First-principles data

gas-phase dissociative ionization e⁻ + PMe → P + CH3⁺ + 2 e⁻
functional: B2GP-PLYP-D3(BJ)//ωB97X-D3(BJ)
remark: not checked against measurements
thermodynamic threshold energy at 0 K: 12.43 eV

gaseous trimethylphosphine (PMe3), C atom (bonded to 3 H and P; one of 3 alike), isolated-molecule calculation
functional: r2SCAN on r2SCAN+rVV10 geometries
net Bader charge of the carbon atom in the ground state: -0.56 e
atoms-in-molecules (AIM) charge on C with the core vacancy present and its charge counted: -1.31 e

the gas-phase oxidative addition CoCp(CO) + CH4 → CoH(CH3)Cp(CO)
functional: transition-state theory with Eckart tunneling on PW6B95-D3(BJ)//ωB97X-D3(BJ)
remark: the same calculation in ωB97M-V missed its lab check on rates; needs a change of spin, so may be far slower; may be far slower at low pressure
log10 k<sub>HPL</sub> (singlet pathway, T = 100 °C, k in cm³/molecule/s): -27.9
log10 k<sub>HPL</sub> (singlet pathway, T = 200 °C, k in cm³/molecule/s): -24.9
log10 k<sub>HPL</sub> (singlet pathway, T = 300 °C, k in cm³/molecule/s): -22.9
log10 k<sub>HPL</sub> (singlet pathway, T = 400 °C, k in cm³/molecule/s): -21.5

a-Ga-Zn-O (cation ratio Ga:Zn = 5:1), Ga atom (with a share of the trapped electrons; neighbours O at 1.90, 1.91 and 2.09 Å; nearest metal Ga at 2.54 Å; 1.79 Å from the defect) at an O vacancy holding one H (charge -1; as H on metal; the missing O was bonded to 2 Ga and 1 Zn; nearest metals Ga at 1.2 Å, Ga at 1.8 Å, Zn at 2.5 Å, Ga at 3.3 Å and Ga at 3.3 Å)
functional: DFT (r2SCAN)
remark: a learned potential made the glass; metals trap two of the electrons, and in HSE06 such forms are almost never as stable as charge +1
increase in s-electron count within the atomic sphere relative to the same atom without the defect: 0.16

intermediate in the aqueous cleavage of the Si-O bond of Si(OH)3-OSi(OH)3 (a cluster model of SiO2) by water (helped by NH3), 3 further explicit waters, etchant at 1 mol/L, associative path; at this point: adduct
functional: ωB97M-V/SMD//B3LYP-D4
Wiberg bond index (WBI) for the Si-O bond to the departing group: 0.63
IAO net charge q(Si) of the central atom: 1.86 e
leaving-oxygen IAO charge: -1.03 e

bare W(110), reaction Hf(NMe2)4 → Hf(NMe2)3* + NMe2* (Hf(NMe2)4 = tetrakis(dimethylamido)hafnium) at a full inhibitor layer of thiophene (bound by thiophene → C4H4S*; 2.7 per nm²), 1.48 nm² cell, gas at 10 Pa
functional: transition-state theory on optB88-vdW//r2SCAN+rVV10
remark: not checked against measurements; other bonds change too; the product can fall back, so it assumes a further step that takes 1 s; with estimated vibrations
log10 of the site-normalised net rate (s⁻¹) at 150 °C, parallel reactions not considered: -13.1
log10 of the site-normalised net rate (s⁻¹) at 250 °C, parallel reactions not considered: -11.9
log10 of the site-normalised net rate (s⁻¹) at 350 °C, parallel reactions not considered: -11.5

Mo((CH3)3CN)2(N(CH3)2)(NH3) adsorbed on Mo/N-terminated β-Mo2N(001)
functional: RPBE//rev-vdW-DF2
remark: the same calculation in rev-vdW-DF2 missed its lab check; the program warned about an electronic state; some starts fell apart, so it may be short-lived
ΔE<sub>form</sub> (ref. Mo(s), CH<sub>4</sub>(g), NH<sub>3</sub>(g), H<sub>2</sub>(g)): 9.47 eV

ordered Hf<sub>0.5</sub>Zr<sub>0.5</sub>O<sub>2</sub> [Pc], aluminum–vacancy defect pair (Al<sub>Hf</sub>–V<sub>O</sub>), polar orthorhombic phase, Hf and Zr in alternate (001) planes, charge +1, on the O site with 2 Hf at 2.04 to 2.13 Å and 1 Zr at 2.17 Å, atom: Al with 5 O at 1.83 to 1.93 Å, part of the defect
functional: PBEsol ΔSCF on r2SCAN geometries
remark: such values missed their lab check, which had only other elements
Al 2p core-level binding energy shift relative to substitutional Al on the Hf site in charge state -1: 0.16 eV

cubic Y<sub>2</sub>O<sub>3</sub> [Ia-3], zinc replacing yttrium, substituting at Wyckoff site 24d with 6 O around it at a mean 2.28 Å, best-case growth environment for doping, Zn and Y chemical potentials -2.18 and -8.04 eV versus their elemental reservoirs
functional: r2SCAN with HSE06 band edges
remark: not checked against measurements
formation energy at the VBM for charge state +2: 1.02 eV
formation energy at the VBM for charge state +1: 1.82 eV
formation energy at the VBM for charge state -1: 3.89 eV
formation energy at the VBM for charge state -2: 9.44 eV
formation energy at the VBM for charge state -3: 14.57 eV
midgap formation energy: 1.06 eV

pristine cobalt (0001) substrate, surface Co atom (bonded to 9 Co, and to Al of the adsorbate; level with the adsorbate-free surface's top heavy atom; one of 3 alike) beside reacted AlEt3 (split into C4H10Al (on Co) and C2H5 (on Co)), adsorbate coverage of 1.19 per nm²
functional: PBEsol ΔSCF on r2SCAN+rVV10 geometries
remark: its lab check passed, but had no case like this; other products may be lower; about the mean of a spin-split line
XPS chemical shift of Co 2p3/2 from the substrate component: -0.14 eV

amorphous indium gallium zinc oxide with an atomic ratio of In:Ga:Zn = 4:1:1, O atom (bonded to 3 In and 1 Zn; to 3 In without the defect; 3.30 Å from the defect) at interstitial H (charge -1; as a hydroxyl; nearest metals Ga at 2.3 Å, In at 2.4 Å, In at 2.6 Å, Zn at 2.7 Å and In at 2.7 Å)
functional: DFT (r2SCAN)
remark: not checked against measurements; a learned potential made the glass; metals trap two of the electrons, and in HSE06 such forms are almost never as stable as charge +1; without the cell's charged background, about 0.2 eV higher per unit of positive charge; with the core hole its sign may differ
initial-state contribution to the O 1s binding energy shift from the average over O atoms in the defect-free film: -0.26 eV
O 1s binding energy shift in the initial-state approximation, relative to the same atom without the defect: 0.43 eV

amorphous gallium zinc oxide (Ga:Zn = 2:1 in atomic ratio) with interstitial fluorine, charge -1, as a fluoride ion, with F bonded to Zn at 2.04 Å, Zn at 2.09 Å, Zn at 2.27 Å, Zn at 2.39 Å
functional: DFT (r2SCAN)
remark: a learned potential made the glass
highest local vibrational mode frequency of the defect (harmonic, frozen host): 369 cm^-1
q<sub>Bader</sub> of that F: -0.81 e